Calculated properties

We ran PBEsol on Ag2O9W3 (space group P-3m1) and found that its crystal density is 8.734 g/cc, its avg. NN distance rNN is 2.041 Å, its lattice constant a is 5.470 Å, its length of lattice vector c is 6.686 Å and its average distance from the Ag site to its 12 nearest neighbors is 2.731 Å.